Calculations on edgarbaileyite (Hg6O7Si2) with r²SCAN shifted to the HSE06 gap yield a long-wavelength refractive index of 2.28, an ε_inf of 5.19, a 589 nm refractive index of 2.43, an optical anisotropy Δn in the long-wavelength limit of 0.403, an optical birefringence at 589 nm of 0.473 and a direct absorption edge (α = 1 μm⁻¹) of 2.78 eV. Experimentally, Hg6O7Si2 (C2/m) has a refractive index of 2.1 (at 589 nm, least principal value).
Calculations on monoclinic Ba6IrO2 (space group C2/c) with r²SCAN+rVV10 yield a stiffness coefficient c46 of -1.0 GPa.
With r2SCAN, we obtain for rhombohedral BaCa2In4Mg (space group R-3m) a principal EFG component Vzz at the Ba site of -6.06 ×10²¹ V/m², a ηQ(Ba) of 0.00, a size of the Ba NMR quadrupolar coupling CQ of 34.6 MHz, a highest Ba NQR frequency of 17.3 MHz, a principal EFG component Vzz at the Ca site of 1.24 ×10²¹ V/m² and a ηQ(Ca) of 0.00.
With r²SCAN+U shifted to the HSE06 gap, we obtain for VOF2 (space group P1) a direct absorption edge (α = 1 μm⁻¹) of 3.60 eV, a theoretical blueshift of the absorption onset from the bandgap of 0.64 eV, a direct absorption edge (α = 10 μm⁻¹) of 3.81 eV, an α_dir(589 nm) of 0.00 per μm and an ideal solar cell efficiency for a 0.5 μm thick absorber with direct absorption only of 2.0 %.
Calculations on monoclinic Cu12Mo3O36S5 (space group Pm) with r²SCAN+U yield a convex hull distance ΔE_hull of 10 meV atom⁻¹ and a theoretical density of 4.40 g/cm³.
Calculations on cubic CeCs2I6Li (space group Fm-3m) with r²SCAN+U yield an average net Bader charge per Cs atom of 0.87 e, an average net Bader charge per Li atom of 0.91 e, an average net Bader charge per Ce atom of 1.85 e and an average net Bader charge per I atom of -0.75 e.
Calculations on TlUBr5 (space group C2/c) with r²SCAN+U yield a convex hull distance ΔE_hull of 42 meV atom⁻¹ and a theoretical density of 5.05 g/cm³.
With r²SCAN+rVV10, we obtain for orthorhombic FeRbS2 (space group Immm) a total magnetic moment per atom of 0.00 μ_B/atom.
Calculations on orthorhombic Ba3InZn (space group Cmcm) with r²SCAN+rVV10 yield an elastic shear modulus of 11.1 GPa, a Young modulus of 27.3 GPa, a Poisson ratio of 0.23, a theoretical density of 4.78 g/cm³, a bulk modulus of 16.5 GPa and a universal anisotropy index (5G_V/GR + KV/KR − 6) of 0.47.
With r2SCAN, we obtain for rhombohedral Au6HfNb2 (space group R-3m) an E_f of -0.29 eV per atom.
Calculations on orthorhombic AcN6P3 (space group Ibam) with r²SCAN + spin-orbit coupling yield a VB spin splitting of 0.00 meV, a linear spin-splitting coefficient for holes of 0.00 eV Å, a spin splitting ΔCB of 0.00 meV and a spin-splitting strength α in the conduction band of 0.00 eV Å.
Calculations on BaSrCa2Sb2O (space group I4mm) with r²SCAN+rVV10 yield an average volume per atom of 28.8 Å³ per atom.
Calculations on Pd2Ga3 (space group P-3m1) with r2SCAN yield an average atomic basin volume of palladium from Bader analysis of 18.3 Å^3 and an average atomic basin volume of gallium from Bader analysis of 14.8 Å^3.
With r2SCAN, we obtain for LiAg2F4 (space group Fddd) an average volume per atom of 13.3 Å³ per atom.
With r²SCAN+rVV10, we obtain for triclinic C13H16N2O6S (space group P1) an electron effective mass mn* (density of states) of 7.5 m_e, an effective density of states for electrons at room temperature of 5.2e+20 cm^-3, an energy difference between the first and second conduction bands of 0.11 eV, an effective mass of a hole (m*h) of 39 m_e, a hole density-of-states effective mass of 14 m_e and an effective density of states at the valence band edge at room temperature of 1.3e+21 cm^-3.
With r2SCAN, we obtain for monoclinic MnRhS4Ti (space group Cm) a n(S 3p) per atom summed over filled states of 4.6 and a S 3p-band center vs. EF (occupied states) of -4.44 eV.